1. CdLi2Se2SnTe2 (space group C2): LDA formation energy -0.63 eV/atom
2. Lu4P4PdPt3 (space group Fmm2): SevenNet-0 (machine-learned potential) formation energy -1.29 eV/atom
3. NbScSe4 (space group P2/c): PBEsol formation energy -0.98 eV/atom
4. Cu2CoSiSe2Te2 (space group C2): PET-OMat-S (machine-learned potential) (remark: not the ground state) formation energy -0.12 eV/atom
5. Ag2HgOSiTe3 (space group Cm): PBEsol formation energy -0.30 eV/atom
6. Cu2HfRb2S4 (space group C222): PBEsol formation energy -1.10 eV/atom
7. La2PtSe (space group R-3m): r2SCAN formation energy -1.73 eV/atom
8. GeHfO8Pb2 (space group Cmm2): LDA formation energy -2.00 eV/atom
9. SnTi3S8 (space group C2/m): rVV10 formation energy -1.16 eV/atom
10. CsIrSe2 (space group R3m): r2SCAN formation energy -0.73 eV/atom
11. CaCuSb (space group P63/mmc): r2SCAN formation energy -0.79 eV/atom
12. CKN4Na3Si (space group Cm): r2SCAN formation energy -0.37 eV/atom
13. MgMn3SeTe3 (space group C2): HSE06 (remark: doubtful: it includes the strain energy of another functional's geometry) formation energy -0.83 eV/atom
14. SrIn2SnO6 (space group R-3): r2SCAN formation energy -2.10 eV/atom
15. InSiY2 (space group Amm2): HSE06 (remark: doubtful: it includes the strain energy of another functional's geometry) formation energy -0.73 eV/atom
16. BaGeZn (space group P63/mmc): r2SCAN formation energy -0.59 eV/atom
17. Be2Hg4Se5Te (space group Cm): MACE-MPA-0+D3(BJ) (machine-learned potential) formation energy -0.33 eV/atom
18. KAlO3 (space group P4mm): PBEsol formation energy -1.57 eV/atom
19. Al3GaO12Sc4 (space group P-1): PBEsol formation energy -3.20 eV/atom
20. Ca2IrZn6 (space group P-3m1): HSE06 formation energy -0.30 eV/atom
21. Mg3TiAg4 (space group P4/mmm): PBEsol formation energy -0.14 eV/atom
22. HfHgLaSb3 (space group P21/m): r2SCAN-L (remark: doubtful: it includes the strain energy of another functional's geometry) formation energy -0.62 eV/atom
23. CuMg (space group Cmcm): HSE06 (remark: doubtful: it includes the strain energy of another functional's geometry) formation energy -0.06 eV/atom
24. GaIn3P2Sb2 (space group Pmm2): PET-MAD-S 1.6 (machine-learned potential) formation energy -0.26 eV/atom